Formula; Space group; System; Method; Remark; Result
Si-terminated fluorite CoSi₂(111) homojunction at an interfacial N coverage of 11.4 atoms nm⁻²; -; listed from the bottom up, close-packed rows parallel, the two leads twinned; DFT-PBEsol; "the same calculation in r2SCAN missed its lab check; an idealized interface; a lower structure may exist"; separation energy per unit area at the weakest plane 2.44 J m⁻²
the reaction Mo(PhEt)2* → Mo(cyclo[C(CHCH3)CHCHCHCHCH])(PhEt)* + H* on Mo(321); -; PhEt: ethylbenzene; harmonic transition-state theory on RPBE//rev-vdW-DF2; close to its periodic image, so may depend on the cell's size; log10 k_b (s⁻¹ per site, unit coverages) at 300 °C 5.7
the gas-phase ion-pair formation e⁻ + SeMe(iPr) → SeMe⁻ + iPr⁺ + e⁻; -; -; ωB97M-V//ωB97X-D3(BJ); not checked against measurements; thermochemical reaction threshold ΔE(0 K) 8.05 eV
h-BN; P63/mmc; vacancy of N next to interstitial H, at the measured lattice, charge 0, Cs symmetry, local vibrational mode: the only one, mainly a stretch of B-H; DFT-HSE06; -; ν_harm 2701 cm⁻¹
dissociative electron ionisation of isolated Te(OH) (products: Te, OH⁺, 2 e⁻); -; -; B2GP-PLYP-D3(BJ)//ωB97X-D3(BJ); not checked against measurements; thermochemical reaction threshold ΔE(0 K) 15.50 eV
solid Ni(C12H28NP2STe)2 (C12H28NP2STe has SMILES CC(C)P(=S)(N=P([Te-])(C(C)C)C(C)C)C(C)C); -; molecular crystal, space group P-1, 1 formula unit per primitive cell; PBE0-D4//rev-vdW-DF2; "the same calculation in rev-vdW-DF2 missed its lab check on differences between like compounds; melting and decomposition are ignored; this method overstates metal-organics' vapor pressures, on average over tenfold"; "log₁₀[p_vap(25 °C)/Pa] -13.4; log₁₀[p_vap(300 °C)/Pa] 3.1; log₁₀[p_vap(350 °C)/Pa] 4.5; log₁₀[p_vap(400 °C)/Pa] 5.7; subl. temp. (VP = 1 mmHg) 543 K"
(2×1)-reconstructed Si(100) surface with each dimer atom capped by a single Cl; -; "etch step (*Si)2SnCl2 → the surface without it + SnCl2(g) (SnCl2 leaving; once the site has reacted with 1 Cl2; Sn in place of the reacting Si atom), cell area 1.18 nm²"; r²SCAN+rVV10; "includes the strain of a crowded layer; its k-points omit Γ, so the gap may be too wide"; "pre-reaction highest occupied energy level of the slab with respect to vacuum -6.19 eV; LUMO level of the slab before the etch step (E_vac = 0) -4.85 eV; highest occupied energy level of the slab relative to vacuum after the reaction step and removal of any gaseous product -6.24 eV; bottom of the slab's unoccupied states relative to vacuum at the end of the step, with any evolved gas removed -5.26 eV"
a free-standing (011) film of 8 cation layers cut from polar orthorhombic (Pca21) HfO2; -; polar axis c, with 5 H2O taken up on each face per 37 Å² cell; r²SCAN+rVV10; "not checked against measurements; some molecules are loosely bound and turn easily; sensitive to the arrangement of H"; ΔE_vac (P+ surface minus P− surface) -2.49 eV